Relaxed structures from a DFT study of interstitial O near the interface of monoclinic HfO2(001) on amorphous SiO2

They can include metastable forms and reference structures, such as a clean host or a free molecule. Learned potentials proposed many of the starting structures, and made any amorphous part.

A periodic cell (Hf50O179Si39, charge +2), relaxed in r2SCAN:
268
Lattice="11.4649 0 0 0.1224 11.5557 0 0 0 26.6217" pbc="T T T"
O 0.557 4.088 0.046
O 10.539 1.816 0.092
O 2.865 8.664 0.053
O 7.948 8.865 0.116
O 3.482 11.35 0.098
O 1.204 6.739 0.216
O 6.18 4.192 0.298
O 2.823 2.319 0.513
O 9.643 5.289 0.5
O 0.581 9.321 0.511
O 7.444 0.26 0.67
O 5.446 7.025 0.732
Hf 5.643 11.416 0.776
Hf 3.53 6.798 0.941
Hf 9.994 9.011 0.99
Hf 0.812 2.233 1.213
Hf 7.796 4.486 1.252
Hf 9.16 0.777 1.405
Hf 4.737 3.218 1.407
Hf 2.41 10.104 1.534
Hf 0.135 5.575 1.581
Hf 6.832 7.973 1.666
O 1.205 0.313 1.772
O 8.312 2.667 1.794
O 3.622 4.918 1.751
O 5.884 9.712 1.912
O 10.639 7.346 2.01
O 5.484 1.454 2.385
O 10.147 10.679 2.413
O 0.92 3.77 2.541
O 7.757 6.159 2.459
O 3.292 8.354 2.545
O 10.822 1.742 2.728
O 8.617 8.659 2.727
O 3.898 10.972 2.744
O 6.308 4.013 2.822
O 1.674 6.27 2.826
O 3.554 2.856 3.234
O 10.32 5.1 3.216
O 8.162 0.551 3.299
O 1.271 9.738 3.28
O 5.887 7.562 3.484
Hf 7.147 2.277 3.696
Hf 2.617 4.618 3.704
Hf 9.498 6.96 3.714
Hf 4.843 9.334 3.745
Hf 0.338 11.551 3.656
Hf 3.975 1.05 4.035
Hf 10.864 3.342 4.149
Hf 1.772 7.927 4.131
Hf 8.67 10.29 4.105
Hf 6.32 5.678 4.173
O 1.944 0.78 4.404
O 8.859 3.034 4.497
O 4.324 5.38 4.479
O 6.655 10.015 4.466
O 11.231 7.551 4.57
O 5.869 1.298 5.044
O 1.312 3.622 5.1
O 8.221 5.916 5.117
O 10.555 10.536 5.057
O 3.648 8.235 5.156
O 11.15 1.456 5.333
O 4.365 10.709 5.347
O 6.602 3.764 5.386
O 2.063 6.063 5.421
O 8.948 8.372 5.379
O 3.596 2.027 5.914
O 8.28 11.277 5.941
O 10.498 4.371 5.96
O 1.368 8.943 5.953
O 5.956 6.579 6.056
Hf 1.592 1.722 6.283
Hf 8.48 4.044 6.345
Hf 6.279 10.943 6.3
Hf 3.93 6.342 6.375
Hf 10.847 8.605 6.35
Hf 9.904 0.405 6.71
Hf 5.325 2.733 6.717
Hf 3.115 9.642 6.748
Hf 0.77 5.047 6.785
Hf 7.701 7.331 6.789
O 2.12 11.419 7.039
O 8.963 2.221 7.129
O 4.362 4.515 7.142
O 6.704 9.103 7.108
O 11.311 6.838 7.241
O 6.21 1.029 7.666
O 1.649 3.336 7.712
O 10.882 10.261 7.661
O 8.569 5.637 7.773
O 3.995 7.935 7.775
O 0.093 1.28 7.948
O 4.774 10.502 7.939
O 7.008 3.611 7.995
O 9.347 8.181 8.036
O 2.44 5.898 8.053
O 8.832 0.072 8.531
O 4.283 2.413 8.549
O 11.15 4.69 8.636
O 2.024 9.289 8.57
O 6.657 7.015 8.697
Hf 7.9 1.855 8.903
Hf 5.661 8.785 8.945
Hf 1.071 11.103 8.878
Hf 3.321 4.178 8.966
Hf 10.221 6.497 9.068
Hf 4.698 0.577 9.286
Hf 0.148 2.872 9.367
Hf 7.086 5.182 9.433
Hf 2.48 7.507 9.447
Hf 9.376 9.817 9.358
O 2.693 0.256 9.649
O 7.387 9.535 9.72
O 9.628 2.427 9.872
O 5.074 4.867 9.877
O 0.51 7.093 9.935
O 11.267 10.088 10.231
O 6.58 0.819 10.266
O 2.021 3.138 10.299
O 8.948 5.369 10.408
O 4.402 7.714 10.418
O 0.444 0.967 10.543
O 7.316 3.272 10.536
O 5.134 10.205 10.521
O 2.805 5.572 10.653
O 9.651 7.916 10.728
O 4.303 1.583 11.087
O 8.964 10.937 11.145
O 2.095 8.758 11.185
O 11.258 3.822 11.29
Hf 2.301 1.171 11.519
O 6.692 6.075 11.529
Hf 9.2 3.604 11.589
Hf 7.053 10.466 11.596
Hf 4.698 5.876 11.659
Hf 11.513 8.281 11.713
Hf 6.116 2.185 11.807
Hf 3.915 9.402 11.931
Hf 10.736 11.546 11.852
Hf 1.577 4.53 11.994
Hf 8.379 7.005 12.347
O 7.458 8.726 12.341
O 2.993 11.052 12.286
O 4.971 3.823 12.535
O 1.471 6.973 12.593
O 10.969 9.848 12.741
O 9.63 1.644 12.817
O 2.509 2.848 12.841
O 7.196 0.664 12.886
O 7.605 3.07 13.045
O 4.038 7.657 13.05
O 0.714 0.637 13.145
O 9.377 4.933 13.064
O 5.432 10.482 13.102
O 10.452 7.108 13.173
O 3.234 5.369 13.283
O 4.749 1.551 13.618
Si 3.956 3.042 13.577
O 0.537 4.96 13.629
Si 2.725 6.87 13.648
Si 8.235 1.703 13.666
Si 10.566 5.625 13.929
Si 5.023 0.017 14.275
O 8.05 6.881 14.326
O 1.589 9.819 14.291
Si 0.834 11.291 14.486
O 3.756 3.418 15.091
O 2.289 7.402 15.11
O 3.92 11.016 15.124
O 10.79 11.048 15.075
O 8.178 1.69 15.286
O 6.153 0.219 15.39
O 8.969 9.097 15.387
O 10.367 5.325 15.503
Si 1.589 8.802 15.573
O 1.527 0.431 15.722
Si 8.241 7.67 15.714
O 11.503 8.651 15.978
Si 10.308 9.77 15.969
Si 6.856 1.395 16.238
Si 2.886 11.132 16.35
O 5.938 2.735 16.38
O 6.8 7.899 16.376
Si 4.54 3.566 16.491
O 4.71 5.157 16.68
O 2.416 9.609 16.724
O 9.088 6.939 16.919
Si 10.261 5.833 17.042
O 0.227 6.455 17.472
O 10.034 10.265 17.463
O 3.374 0.351 17.617
O 3.533 2.994 17.611
O 4.606 7.706 17.617
O 7.133 0.823 17.72
Si 6.1 8.341 17.748
O 6.248 9.939 17.834
Si 4.257 6.143 17.89
O 9.964 4.707 18.207
O 2.695 6.025 18.189
Si 3.003 1.716 18.43
O 1.415 1.736 18.7
Si 1.214 6.266 18.737
Si 6.944 11.111 18.707
Si 9.929 10.529 19.04
O 5.146 5.612 19.135
O 6.709 7.73 19.137
O 10.673 0.292 19.367
O 8.353 10.708 19.394
Si 10.705 4.352 19.643
O 0.732 4.974 19.578
O 1.128 7.57 19.666
Si 0.255 1.433 19.807
O 3.844 1.695 19.807
O 10.527 9.267 19.87
O 5.843 11.398 19.858
O 10.84 2.778 19.962
Si 6.226 6.446 19.994
O 7.494 5.529 20.357
O 1.529 10.018 20.4
Si 0.483 8.781 20.482
Si 4.565 0.564 20.688
O 9.942 5.025 20.915
O 1.028 0.938 21.167
O 5.453 6.816 21.384
O 3.553 11.259 21.439
O 6.557 1.854 21.527
Si 1.935 11.108 21.524
Si 8.503 5.242 21.586
O 5.337 1.247 22.001
O 5.406 4.186 22.006
O 0.319 8.375 22.052
O 8.013 3.879 22.368
Si 6.566 3.192 22.536
Si 5.106 5.712 22.511
O 8.418 6.478 22.655
O 1.487 10.53 22.984
O 3.613 5.777 23.067
Si 0.569 9.233 23.398
O 6.093 5.924 23.774
O 6.248 2.598 24.013
Si 7.456 6.745 23.951
O 10.617 9.701 24.002
O 10.212 0.661 24.317
O 7.101 8.278 24.267
O 11.256 2.986 24.407
O 1.752 4.656 24.351
Si 3.261 5.163 24.529
O 3.655 1.452 24.6
O 1.253 8.356 24.576
O 8.211 10.552 24.562
O 10.754 5.514 24.748
Si 9.77 10.782 24.821
Si 4.922 2.47 24.924
O 4.211 3.912 24.939
Si 0.364 4.356 25.052
Si 11.146 1.605 25.189
O 8.18 6.099 25.255
Si 7.251 9.492 25.334
O 1.196 1.097 25.644
O 3.446 6.234 25.68
Si 9.711 6.219 25.756
O 5.912 10.239 25.791
Si 2.826 1.125 25.963
O 10.179 7.718 26.034
Si 1.358 8.222 26.175
O 5.282 1.871 26.413
O 9.948 10.783 26.448

A periodic cell (Hf50O179Si39, charge +2), relaxed in r2SCAN:
268
Lattice="11.4649 0 0 0.1224 11.5557 0 0 0 26.6217" pbc="T T T"
O 10.501 1.835 0.109
O 0.539 4.081 0.057
O 2.881 8.643 0.11
O 7.939 8.832 0.116
O 3.458 11.32 0.091
O 1.176 6.729 0.209
O 6.151 4.149 0.288
O 2.781 2.292 0.516
O 9.648 5.292 0.538
O 0.582 9.314 0.517
O 7.447 0.26 0.628
Hf 5.664 11.396 0.707
O 5.448 6.979 0.783
Hf 3.53 6.775 0.993
Hf 9.991 9.007 0.989
Hf 0.784 2.232 1.23
Hf 7.762 4.489 1.238
Hf 9.135 0.782 1.41
Hf 4.721 3.185 1.396
Hf 0.131 5.574 1.593
Hf 2.411 10.102 1.565
Hf 6.825 7.975 1.682
O 1.194 0.311 1.78
O 8.303 2.68 1.796
O 3.606 4.883 1.755
O 5.859 9.715 1.891
O 10.638 7.351 2.009
O 5.476 1.439 2.365
O 10.136 10.681 2.409
O 7.755 6.155 2.466
O 0.916 3.768 2.553
O 3.297 8.35 2.579
O 10.811 1.742 2.741
O 8.613 8.662 2.726
O 6.296 4.016 2.815
O 1.695 6.273 2.815
O 3.874 10.964 2.772
O 3.553 2.848 3.241
O 10.336 5.113 3.241
O 8.148 0.555 3.289
O 1.259 9.735 3.289
O 5.901 7.577 3.505
Hf 7.144 2.288 3.689
Hf 2.623 4.612 3.707
Hf 9.499 6.966 3.719
Hf 0.337 11.554 3.663
Hf 4.845 9.342 3.755
Hf 3.977 1.046 4.037
Hf 1.778 7.925 4.143
Hf 8.673 10.296 4.104
Hf 10.863 3.346 4.161
Hf 6.325 5.679 4.175
O 1.942 0.784 4.41
O 8.857 3.037 4.501
O 4.326 5.393 4.473
O 6.66 10.031 4.459
O 11.234 7.554 4.571
O 5.872 1.308 5.039
O 1.316 3.627 5.108
O 8.229 5.922 5.122
O 10.557 10.542 5.058
O 3.657 8.242 5.169
O 11.153 1.462 5.339
O 6.603 3.775 5.383
O 2.067 6.069 5.418
O 8.952 8.381 5.377
O 4.375 10.718 5.354
O 3.601 2.03 5.918
O 8.287 11.29 5.937
O 10.503 4.372 5.97
O 1.374 8.952 5.952
O 5.964 6.579 6.061
Hf 1.597 1.731 6.288
Hf 8.483 4.052 6.348
Hf 10.854 8.613 6.349
Hf 6.287 10.955 6.3
Hf 3.936 6.352 6.377
Hf 9.911 0.412 6.713
Hf 5.328 2.741 6.715
Hf 0.778 5.055 6.788
Hf 7.707 7.339 6.791
Hf 3.122 9.649 6.752
O 2.131 11.429 7.04
O 8.974 2.23 7.132
O 4.365 4.522 7.135
O 6.715 9.113 7.102
O 11.321 6.847 7.241
O 6.221 1.04 7.664
O 1.66 3.346 7.717
O 10.89 10.27 7.661
O 8.582 5.645 7.779
O 4.008 7.945 7.778
O 4.786 10.514 7.937
O 0.103 1.29 7.951
O 7.019 3.622 7.994
O 2.45 5.912 8.048
O 9.358 8.189 8.036
O 8.84 0.081 8.532
O 4.296 2.427 8.55
O 11.163 4.704 8.639
O 2.031 9.3 8.557
O 6.674 7.03 8.695
Hf 7.917 1.869 8.904
Hf 5.676 8.799 8.942
Hf 1.089 11.114 8.877
Hf 3.334 4.195 8.967
Hf 10.238 6.509 9.07
Hf 4.714 0.59 9.284
Hf 0.165 2.886 9.37
Hf 7.108 5.197 9.433
Hf 2.499 7.525 9.447
Hf 9.393 9.826 9.356
O 2.71 0.268 9.65
O 7.404 9.54 9.721
O 9.644 2.438 9.878
O 5.096 4.891 9.863
O 0.528 7.107 9.934
O 11.281 10.106 10.227
O 6.6 0.832 10.262
O 2.037 3.157 10.305
O 8.97 5.387 10.419
O 4.423 7.731 10.411
O 0.464 0.986 10.541
O 7.337 3.291 10.535
O 5.149 10.221 10.514
O 2.826 5.59 10.645
O 9.679 7.928 10.735
O 4.323 1.6 11.082
O 8.981 10.951 11.14
O 2.115 8.794 11.164
O 11.271 3.844 11.285
Hf 2.323 1.198 11.517
O 6.718 6.101 11.528
Hf 9.221 3.626 11.595
Hf 4.722 5.9 11.642
Hf 7.071 10.473 11.592
Hf 0.087 8.282 11.712
Hf 10.631 0.007 11.836
Hf 6.139 2.196 11.799
Hf 3.915 9.428 11.918
Hf 1.588 4.557 12.002
O 3.021 11.09 12.299
Hf 8.41 7.021 12.357
O 7.505 8.747 12.354
O 5.004 3.848 12.5
O 1.486 6.948 12.584
O 10.986 9.861 12.734
O 9.65 1.656 12.811
O 2.54 2.871 12.848
O 7.217 0.671 12.888
O 7.623 3.079 13.047
O 4.05 7.683 13.035
O 0.718 0.648 13.139
O 9.391 4.94 13.094
O 5.466 10.505 13.081
O 10.486 7.106 13.177
O 3.273 5.38 13.273
O 4.79 1.59 13.607
Si 3.995 3.086 13.557
O 0.542 4.907 13.644
Si 2.745 6.878 13.624
Si 8.257 1.711 13.659
Si 10.6 5.624 13.942
Si 5.055 0.048 14.245
O 8.077 6.917 14.343
O 1.597 9.817 14.258
Si 0.836 11.288 14.467
O 3.925 11.034 15.045
O 3.853 3.487 15.071
O 2.316 7.399 15.094
O 10.797 11.033 15.072
O 8.206 1.685 15.28
O 6.147 0.244 15.402
O 10.427 5.378 15.533
Si 1.623 8.803 15.542
O 8.97 9.106 15.511
O 1.53 0.424 15.703
Si 8.229 7.665 15.753
O 11.539 8.64 15.955
Si 10.353 9.763 15.992
Si 6.89 1.402 16.24
Si 2.921 11.147 16.289
O 5.999 2.759 16.412
O 6.772 7.865 16.396
Si 4.608 3.607 16.485
O 4.775 5.195 16.723
O 2.473 9.618 16.667
O 9.038 6.899 16.963
Si 10.254 5.845 17.073
O 3.457 0.397 17.511
O 10.207 10.276 17.505
O 3.568 3.034 17.57
O 0.155 6.562 17.575
O 4.579 7.734 17.646
O 7.197 0.81 17.713
Si 6.093 8.333 17.77
O 6.332 9.921 17.846
Si 4.224 6.167 17.902
O 2.642 6.013 18.119
O 10.009 4.68 18.215
Si 3.09 1.727 18.371
O 1.505 1.774 18.675
Si 7.021 11.1 18.708
Si 1.213 6.321 18.758
Si 10.04 10.589 19.057
O 5.012 5.664 19.22
O 6.668 7.716 19.172
O 2.01 10.559 19.261
O 10.772 0.344 19.429
O 8.458 10.716 19.383
O 3.942 1.723 19.729
Si 10.704 4.363 19.68
O 0.675 5.125 19.697
O 1.3 7.665 19.67
Si 0.391 1.472 19.808
O 5.926 11.378 19.865
O 10.985 2.807 19.987
Si 6.159 6.447 20.04
O 10.707 9.383 19.952
O 7.407 5.48 20.324
Si 0.598 8.783 20.532
O 1.812 10.058 20.558
Si 4.836 0.803 20.689
O 9.816 4.876 20.934
O 1.179 0.987 21.186
O 5.855 1.722 21.514
O 5.463 6.83 21.466
Si 8.344 5.029 21.561
O 3.821 11.552 21.6
Si 2.233 11.338 21.704
O 5.218 4.2 21.974
O 7.757 3.611 22.148
O 0.538 8.467 22.096
Si 6.256 3.019 22.373
Si 5.037 5.707 22.554
O 8.318 6.2 22.708
O 1.702 10.603 23.042
O 3.55 5.849 23.115
Si 0.726 9.327 23.461
O 6.009 5.822 23.845
O 6.064 2.492 23.903
Si 7.397 6.599 24.001
O 10.761 9.81 23.977
O 10.128 0.699 24.336
O 7.107 8.162 24.265
O 11.257 2.977 24.415
O 1.705 4.701 24.361
O 8.265 10.413 24.506
O 3.538 1.433 24.589
Si 3.218 5.186 24.564
O 1.349 8.401 24.611
O 10.702 5.492 24.761
Si 9.785 10.776 24.819
Si 4.814 2.442 24.904
O 4.133 3.897 24.942
Si 0.334 4.357 25.068
Si 11.098 1.608 25.21
O 8.136 6.021 25.332
Si 7.266 9.406 25.304
O 1.132 1.046 25.66
O 3.438 6.229 25.73
O 5.939 10.196 25.735
Si 9.684 6.207 25.786
Si 2.763 1.09 25.98
O 10.143 7.718 26.009
Si 1.384 8.216 26.215
O 5.221 1.835 26.375
O 9.955 10.77 26.438

A periodic cell (Hf50O179Si39), relaxed in r2SCAN:
268
Lattice="11.4649 0 0 0.1224 11.5557 0 0 0 26.6217" pbc="T T T"
O 0.572 4.118 0.05
O 10.512 1.888 0.115
O 2.899 8.672 0.085
O 7.96 8.862 0.108
O 3.462 11.351 0.079
O 1.189 6.769 0.194
O 6.179 4.188 0.296
O 2.797 2.326 0.503
O 9.672 5.332 0.519
O 0.605 9.347 0.502
O 7.468 0.285 0.618
Hf 5.697 11.43 0.675
O 5.469 7.041 0.754
Hf 3.558 6.807 0.954
Hf 10.015 9.048 0.977
Hf 0.801 2.263 1.227
Hf 7.785 4.518 1.237
Hf 9.141 0.816 1.403
Hf 4.747 3.219 1.373
Hf 2.423 10.126 1.546
Hf 0.153 5.614 1.58
O 3.631 4.922 1.748
Hf 6.837 8.016 1.673
O 1.208 0.343 1.772
O 8.328 2.715 1.808
O 5.869 9.757 1.883
O 10.649 7.385 1.998
O 5.487 1.473 2.349
O 10.147 10.715 2.402
O 0.926 3.802 2.544
O 7.765 6.192 2.455
O 3.304 8.381 2.563
O 10.831 1.771 2.742
O 8.63 8.695 2.721
O 6.312 4.046 2.817
O 1.7 6.299 2.813
O 3.872 10.992 2.774
O 3.557 2.875 3.223
O 10.341 5.141 3.224
O 8.154 0.581 3.281
O 1.261 9.76 3.268
O 5.903 7.603 3.492
Hf 0.225 0.025 3.655
Hf 7.154 2.318 3.684
Hf 2.635 4.639 3.696
Hf 9.506 6.994 3.708
Hf 4.848 9.373 3.746
Hf 3.986 1.078 4.025
Hf 1.786 7.957 4.127
Hf 8.68 10.326 4.097
Hf 10.871 3.378 4.154
Hf 6.331 5.711 4.169
O 1.95 0.808 4.406
O 8.867 3.059 4.502
O 4.335 5.409 4.473
O 6.667 10.05 4.454
O 11.241 7.575 4.561
O 5.876 1.334 5.028
O 10.561 10.571 5.045
O 1.323 3.655 5.099
O 8.233 5.947 5.11
O 3.661 8.267 5.156
O 11.161 1.488 5.339
O 4.384 10.742 5.348
O 6.61 3.798 5.384
O 2.075 6.096 5.415
O 8.962 8.404 5.374
O 3.605 2.062 5.903
O 1.373 8.988 5.92
O 8.289 11.316 5.926
O 10.507 4.399 5.96
O 5.967 6.606 6.052
Hf 1.602 1.749 6.287
Hf 8.488 4.068 6.348
Hf 10.862 8.63 6.345
Hf 6.29 10.971 6.298
Hf 3.938 6.368 6.379
Hf 9.915 0.43 6.71
Hf 5.328 2.763 6.716
Hf 3.118 9.666 6.745
Hf 0.786 5.075 6.788
Hf 7.711 7.359 6.788
O 2.146 11.457 7.04
O 8.976 2.248 7.13
O 4.374 4.544 7.141
O 6.723 9.135 7.101
O 11.325 6.867 7.234
O 10.888 10.286 7.642
O 6.217 1.058 7.655
O 1.661 3.36 7.711
O 8.581 5.663 7.764
O 4.011 7.964 7.766
O 4.788 10.527 7.936
O 0.106 1.297 7.952
O 7.022 3.635 7.995
O 2.451 5.925 8.045
O 9.358 8.201 8.037
O 8.828 0.086 8.518
O 4.285 2.438 8.543
O 2.013 9.306 8.51
O 11.161 4.713 8.623
O 6.671 7.04 8.684
Hf 7.911 1.877 8.903
Hf 5.67 8.812 8.947
Hf 1.09 11.118 8.88
Hf 3.325 4.214 8.98
Hf 10.233 6.518 9.072
Hf 4.705 0.603 9.288
Hf 0.165 2.899 9.374
Hf 7.102 5.211 9.435
Hf 9.381 9.84 9.358
Hf 2.496 7.561 9.459
O 2.708 0.255 9.67
O 7.394 9.538 9.73
O 9.64 2.434 9.866
O 5.096 4.891 9.866
O 0.531 7.104 9.924
O 11.26 10.13 10.203
O 6.592 0.839 10.253
O 2.028 3.175 10.305
O 8.966 5.372 10.389
O 4.432 7.734 10.396
O 7.33 3.29 10.536
O 5.136 10.231 10.519
O 0.461 0.992 10.552
O 2.831 5.6 10.646
O 9.691 7.911 10.736
O 4.317 1.613 11.08
O 2.111 8.836 11.116
O 8.966 10.957 11.14
O 11.253 3.862 11.262
Hf 2.313 1.202 11.537
O 6.715 6.114 11.52
Hf 9.21 3.614 11.586
Hf 4.708 5.913 11.64
Hf 7.057 10.459 11.61
Hf 0.116 8.243 11.72
Hf 6.13 2.191 11.802
Hf 10.75 11.535 11.836
Hf 3.858 9.458 11.909
Hf 1.554 4.584 12.04
Hf 8.411 7.026 12.377
O 7.522 8.758 12.376
O 3.021 11.134 12.358
O 5.005 3.847 12.503
O 1.462 6.868 12.579
O 11 9.83 12.708
O 9.635 1.651 12.812
O 7.206 0.663 12.888
O 2.537 2.879 12.853
O 4.006 7.701 13.012
O 7.606 3.07 13.053
O 9.341 4.947 13.06
O 5.451 10.495 13.1
O 0.693 0.643 13.155
O 10.483 7.071 13.191
O 3.284 5.38 13.286
O 4.783 1.586 13.62
Si 3.993 3.089 13.557
Si 2.713 6.873 13.603
Si 8.241 1.703 13.662
O 0.468 4.775 13.663
Si 10.571 5.569 13.932
Si 5.027 0.035 14.257
O 1.587 9.795 14.274
O 8.061 6.919 14.353
Si 0.821 11.265 14.469
O 3.862 3.49 15.073
O 2.294 7.381 15.084
O 3.911 11.045 15.099
O 10.776 11.002 15.051
O 8.174 1.683 15.287
O 6.141 0.21 15.402
O 10.326 5.316 15.514
Si 1.601 8.776 15.553
O 8.954 9.104 15.552
O 1.496 0.391 15.726
Si 8.215 7.657 15.761
O 11.519 8.619 15.985
Si 10.345 9.76 16.013
Si 6.874 1.355 16.26
Si 2.881 11.113 16.327
O 6.753 7.867 16.394
O 5.94 2.68 16.48
Si 4.554 3.542 16.52
O 2.441 9.58 16.693
O 4.753 5.119 16.803
O 9.018 6.884 16.972
Si 10.186 5.773 17.054
O 3.444 2.959 17.532
O 0.134 6.401 17.545
O 10.229 10.341 17.501
O 3.366 0.32 17.598
O 4.566 7.686 17.649
O 7.224 0.747 17.718
Si 6.068 8.315 17.768
Si 4.204 6.13 17.949
O 6.275 9.904 17.873
O 9.87 4.6 18.175
O 2.625 5.993 18.163
Si 3.007 1.68 18.412
Si 7.03 11.05 18.733
O 1.433 1.698 18.768
Si 1.143 6.053 18.753
Si 10.065 10.476 19.089
O 6.674 7.698 19.155
O 4.998 5.66 19.275
O 0.694 4.662 19.435
O 8.459 10.591 19.379
O 10.759 0.201 19.601
Si 10.615 4.194 19.594
O 3.958 1.732 19.704
O 10.761 9.197 19.821
Si 0.316 1.405 19.916
O 0.958 7.106 19.946
O 5.948 11.383 19.894
O 10.738 2.638 19.962
Si 6.176 6.447 20.046
O 2.096 9.262 20.085
O 1.892 10.694 20.215
O 7.428 5.478 20.313
Si 0.633 8.566 20.476
Si 4.871 0.852 20.696
O 9.855 4.871 20.87
O 1.171 1.168 21.318
O 5.949 1.804 21.415
Si 8.397 5.053 21.535
O 5.517 6.864 21.478
Si 2.275 11.446 21.648
O 3.761 0.169 21.706
O 5.263 4.236 21.973
O 0.461 8.521 22.078
O 7.808 3.654 22.168
Si 6.304 3.052 22.352
Si 5.08 5.739 22.558
O 8.371 6.24 22.667
O 1.78 10.603 22.949
O 3.59 5.874 23.107
Si 0.767 9.382 23.399
O 6.064 5.852 23.836
O 6.071 2.472 23.858
Si 7.452 6.636 23.966
O 10.836 9.913 23.982
O 7.155 8.195 24.24
O 1.751 4.695 24.346
O 10.104 0.772 24.35
O 11.258 3.03 24.416
O 8.307 10.438 24.5
O 3.535 1.464 24.576
Si 3.257 5.203 24.553
O 1.368 8.452 24.58
O 10.764 5.551 24.755
Si 9.822 10.825 24.82
Si 4.831 2.448 24.876
O 4.187 3.919 24.915
Si 0.374 4.397 25.062
Si 11.1 1.662 25.211
O 8.19 6.051 25.289
Si 7.298 9.435 25.29
O 1.134 1.094 25.657
O 3.472 6.243 25.712
O 5.963 10.217 25.71
Si 9.725 6.251 25.77
Si 2.77 1.123 25.969
O 10.167 7.767 25.994
Si 1.399 8.252 26.181
O 5.239 1.853 26.349
O 9.987 10.815 26.438
